Calculated properties

## Zr6CoBi2 (P-62m, No. 189)
r2SCAN results
bulk modulus B: 113 GPa

## aluminum arsenide (111)A/Ag2BaSnS4(010) interface
r2SCAN+rVV10 results
work of separation W_sep: 1.11 J/m²
shortest nearest-neighbour distance across the interface: 2.19 Å
interface dipole potential: -0.262 eV